silicon, B on a lattice site neighboring Au on a lattice site, charge 0, spin 1, about C1 symmetry, nucleus: Si with 4 Si at 2.35 to 2.36 Å, 6.82 Å from the atom with the most spin by PBEsol on HSE06 geometries (remark: the ground state is unsure; the isotropic part lacks core polarization) -> isotropic ²⁹Si hyperfine coupling a -11.9 MHz, axial ²⁹Si hyperfine coupling b (A∥ = a + 2b) -2.22 MHz